Within r²SCAN + transition-state theory with a kT/h prefactor, a Si dangling bond (backed by three O) near the interface of SiO2 on Si(001) (3.1 Å into the amorphous SiO2 from interface 1, total charge 0, reaction: Si• + H2O → Si-OH + H) (remark: one path at one site in one model; the bonds that change differ from those named; the released atom ends up bonded, not free; not checked against measurements) is found to have a decadic logarithm of the ZPVE-corrected rate constant of the reverse reaction in s⁻¹ at 125 °C of -4.9 and a decadic logarithm of the ZPVE-corrected rate constant of the reverse reaction in s⁻¹ at 400 °C of 2.6.